First-principles data

We ran rev-vdW-DF2 on SiHCl2 adsorbed on Si-terminated CoSi2(111) precovered with 1.3 iPr-amd per nm² (1.49 nm² cell, iPr-amd: N,N'-diisopropylacetamidinate) (remark: this method missed its lab check on clean surfaces; the clean surface's cell may differ in width) and found that its ΔE_ads relative to the clean surface (positive = weaker adsorption) is -0.10 eV. When SiH2Cl adsorbed on Co/Si-terminated CoSi(100) precovered with 2.6 acac per nm² (1.56 nm² cell, acac: acetylacetonate) is calculated with optB88-vdW//rev-vdW-DF2 (remark: the same calculation in rev-vdW-DF2 missed its lab check on clean surfaces; the clean surface's cell may differ in width), the ΔE_ads relative to the clean surface (positive = weaker adsorption) is 0.54 eV. We ran rev-vdW-DF2 on H2O(ads) on Ru(10-15) precovered with cyclopentadienyl (Cp) groups at 1.8 per nm² (1.69 nm² cell) (remark: this method missed its lab check on clean surfaces; the clean surface's cell may differ in width) and found that its ΔE_ads relative to the clean surface (positive = weaker adsorption) is 0.16 eV. We ran RPBE//rev-vdW-DF2 on BH2 adsorbed on Ir(111) precovered with 2.5 Me-amd per nm² (1.61 nm² cell, Me-amd: N,N'-dimethylacetamidinate) (remark: the same calculation in rev-vdW-DF2 missed its lab check on clean surfaces; the clean surface's cell may differ in width) and found that its ΔE_ads relative to the clean surface (positive = weaker adsorption) is 0.36 eV. We ran RPBE//rev-vdW-DF2 on Rh(C2H4)2Cp adsorbed on Rh(211) precovered with 7.9 NH per nm² (1.78 nm² cell) (remark: the same calculation in rev-vdW-DF2 missed its lab check on clean surfaces; it binds differently on the clean surface) and found that its ΔE_ads relative to the clean surface (positive = weaker adsorption) is 0.57 eV. When TiCpCl3 adsorbed on Si-terminated C54-TiSi2(111) precovered with 3.3 (Cp) per nm² (1.82 nm² cell) is calculated with rev-vdW-DF2 (remark: this method missed its lab check on clean surfaces; the clean surface's cell may differ in width), the ΔE_ads relative to the clean surface (positive = weaker adsorption) is -0.05 eV. We ran optB88-vdW//rev-vdW-DF2 on CH3CH2O adsorbed on Mo(110) precovered with 2.9 (CH3)3CN per nm² (1.75 nm² cell) (remark: the same calculation in rev-vdW-DF2 missed its lab check on clean surfaces; the clean surface's cell may differ in width) and found that its ΔE_ads relative to the clean surface (positive = weaker adsorption) is 0.40 eV. We ran optB88-vdW//rev-vdW-DF2 on Al(CH3)2Cl adsorbed on Al-terminated θ-CuAl2(001) precovered with 6.8 I per nm² (1.46 nm² cell) (remark: the same calculation in rev-vdW-DF2 missed its lab check on clean surfaces; it binds differently on the clean surface) and found that its ΔE_ads relative to the clean surface (positive = weaker adsorption) is 0.69 eV. When SiH3CH3 adsorbed on Ni-terminated δ-Ni2Si(100) (axes b < a < c) precovered with 7.6 CH3 per nm² (1.05 nm² cell) is calculated with r2SCAN+rVV10//rev-vdW-DF2 (remark: the same calculation in rev-vdW-DF2 missed its lab check on clean surfaces; it may split as it lands; it binds differently on the clean surface), the ΔE_ads relative to the clean surface (positive = weaker adsorption) is 1.85 eV. When SiHI2 on NiSi(111) with mixed Ni/Si termination and an iPr-amd precoverage of 1.3 per nm² (1.54 nm² cell, iPr-amd: N,N'-diisopropylacetamidinate) is calculated with optB88-vdW//rev-vdW-DF2 (remark: the same calculation in rev-vdW-DF2 missed its lab check on clean surfaces; an adsorbed state may be short-lived; the clean surface's cell may differ in width), the ΔE_ads relative to the clean surface (positive = weaker adsorption) is 0.14 eV. When SiH2Cl2 adsorbed on Si-terminated IrSi(011) (b < a < c) precovered with 7.6 Si nm⁻² (1.57 nm² cell) is calculated with RPBE//rev-vdW-DF2 (remark: the same calculation in rev-vdW-DF2 missed its lab check on clean surfaces; an adsorbed state may be short-lived), the ΔE_ads relative to the clean surface (positive = weaker adsorption) is 0.00 eV.